Computed values

With r2SCAN, we obtain for MgRuSi (Pnma) a wavelength (dip in reflectance) of 400 nm and a reflectance (dip in reflectance) of 41 %.
Calculations on Ga2Mg2Se3S2 (P-3m1) with HSE06 yield a computed band gap of 1.59 eV.
Calculations on Ca2LiSiN3 (P21/c) with r2SCAN yield an electrons per atom (filled shells, Si 3p) of 1.1, a band centre from the valence band top (filled shells, Si 3p) of -3.60 eV, an electrons per atom (filled shells, N 2p) of 4.7 and a band centre from the valence band top (filled shells, N 2p) of -1.92 eV.
With HSE06, we obtain for Na2Mn2TiSe6 (C2/m) a computed least direct gap of 0.78 eV.
With r2SCAN, we obtain for FeMn2Ge5 (P-4n2) a states at the Fermi level per eV per atom of its element (Mn 3d) of 0.049, a states at the Fermi level per eV per atom of its element (Fe 3d) of 0.051, a states at the Fermi level per eV per atom of its element (Ge 4s) of 0.005 and a states at the Fermi level per eV per atom of its element (Ge 4p) of 0.013.
Calculations on CrTl3Se4 (I-43m) with r2SCAN+rVV10 yield a states at Fermi level with spin-orbit coupling of 0.18 per eV per atom.
Calculations on NpInRbCl6 (P42nm) with r2SCAN+rVV10 yield a hole mass (in the ab plane) of 5.7 m_e and a hole mass (along c) of 1.8 m_e.
With r2SCAN, we obtain for Au2Rh3Ca8 (Cmmm) a colour CIELAB (L*) of 81, a colour CIELAB (a*) of 0.00, a colour CIELAB (b*) of 8 and a colour CIELAB (C*) of 8.
With r2SCAN+rVV10, we obtain for ZrScTe3 (C2/m) a formation energy of -1.19 eV/atom.
With r2SCAN, we obtain for CrZr2Si2 (C2/m) a mean Bader basin volume (Zr) of 15.4 Å³, a mean Bader basin volume (Cr) of 13.4 Å³ and a mean Bader basin volume (Si) of 20.5 Å³.
With r2SCAN+U, we obtain for PuLa3Rb4O8 (R-3m) a sizes of spin moments (with spin-orbit coupling, Pu) of 4.27 μB and a net spin moment (with spin-orbit coupling) of 4.85 μB per formula unit.
Calculations on PtPd2Mg3 (P-3m1) with r2SCAN yield a plasma frequency of 6.06 eV, a rms Fermi velocity of 7.87 ×10⁵ m/s, a resistivity times mean free path of 11.4 ×10⁻¹⁶ Ω m², a lowest plasma frequency of 6.00 eV, a highest plasma frequency of 6.09 eV and a resistivity times mean free path along best axis of 11.2 ×10⁻¹⁶ Ω m².
Calculations on Ga5Ti3 (Cmcm) with r2SCAN yield a mean Bader charge (Ti) of 1.21 e and a mean Bader charge (Ga) of -0.72 e.
With r2SCAN, we obtain for Al3Cr4 (I4/mmm) an interband ε2 (3 eV) of 23 and an interband ε2 (5 eV) of 9.0.
With r2SCAN, we obtain for BiSnIn14 (P4/mmm) a width of hyperbolic range of 0.00 eV and a mean interband ε2 from 800 to 2500 nm of 70.
With r2SCAN+U, we obtain for Zn3Fe3As4O16 (P21/c) an elastic constant (C11) of 92.2 GPa, an elastic constant (C12) of 24.3 GPa, an elastic constant (C13) of 56.5 GPa, an elastic constant (C22) of 103 GPa, an elastic constant (C23) of 58.2 GPa and an elastic constant (C33) of 153 GPa.